We ran r2SCAN on Sc substituting for Cu at the Σ5 (210)[001] symmetric tilt grain boundary in fcc Cu (one Sc atom per 0.14 nm² of boundary, pulled along its normal at 0 K with the lateral lattice held, 30-site bicrystal 3.6 Å across at its narrowest with boundaries 12 Å apart, strain counted from the clean bicrystal's length, tension positive) (remark: not fully relaxed; a rearranged structure's, as it has already given way in part) and found that its tensile stress at 30% strain is 7.2 GPa.